First-principles data

PET-MAD-S 1.6 (machine-learned potential) run on LaSe2 (C2/m, No. 12), neutral V_La center, 24-atom supercell, Se-rich conditions finished: formation energy E_f = 2.3 eV